Calculated properties

Mg4SSeTe2 (P3m1)
functional: PBE
static permittivity: 8.0